First-principles data

When In₆PAs₅ (P3m1) is calculated with r2SCAN meta-GGA, the mass per unit volume is 5.406 g/cm3, the mean distance to the closest neighbouring atom is 2.621 Å, the a-axis lattice constant is 4.286 Å, the c-axis lattice parameter is 21.14 Å and the average of the 4 shortest interatomic distances from the In site is 2.631 Å.
We ran r2SCAN meta-GGA on MgZnGeO4 (Cmc21) and found that its mass per unit volume is 5.641 g/cm3, its mean distance to the closest neighbouring atom is 1.933 Å, its a-axis lattice constant is 2.860 Å, its lattice constant b is 9.615 Å, its c-axis lattice parameter is 9.691 Å and its mean separation ⟨d⟩ between magnesium and its 4 closest neighbors is 2.064 Å.
We ran r2SCAN meta-GGA on the iron sulfide Fe₅S₄ (I4/m) and found that its mass per unit volume is 4.984 g/cm3, its mean distance to the closest neighbouring atom is 2.409 Å, its a-axis lattice constant is 8.794 Å, its c-axis lattice parameter is 3.511 Å and its d_avg (Fe site to first-shell neighbours) is 2.503 Å.
We ran r2SCAN meta-GGA on the indium gallium aluminum arsenide InGa₂AlAs₄ (Amm2) and found that its mass per unit volume is 4.990 g/cm3, its mean distance to the closest neighbouring atom is 2.477 Å, its a-axis lattice constant is 4.086 Å, its lattice constant b is 8.171 Å, its c-axis lattice parameter is 11.58 Å and its mean separation ⟨d⟩ between arsenic and its 4 closest neighbors is 2.505 Å.